Calculated properties

Crystal, Symmetry, Case, Functional, Frequency at 50% cumulative lattice thermal conductivity for 100 nm grains [1/cm], Frequency at 90% cumulative lattice thermal conductivity for 100 nm grains [1/cm]
CrFe3Zn2O8, "R-3m, #166", temperature: 300 K, r2SCAN+U, 97, 237